Task: estimate the r2SCAN result for RuAl (CsCl prototype), Σ3 (112)[1-10] symmetric tilt grain boundary, Al on Ru site (on an Ru site 1.3 Å from the boundary plane, one antisite atom per 0.87 nm²) (remark: not checked against measurements; the host has moments that may be an artifact).
Answer: energy of the segregated solute minus that of the solute on a substitutional site in bulk RuAl -0.51 eV